DFT results

[r2SCAN+rVV10] pristine Al(111), surface Al atom (bonded to 3 Al, and to F and N of the adsorbate; 1.1 Å above the adsorbate-free surface's top heavy atom) beside reacted NF3 (split into N (on Al) and 3 × F (on Al)), adsorption density 0.91 nm⁻² (remark: other products may be lower): minimum Al–Al bond length = 2.72 Å, largest bond length d(Al–Al) = 2.85 Å, d(Al–F_ads) = 1.66 Å, d(Al–N_ads) = 1.88 Å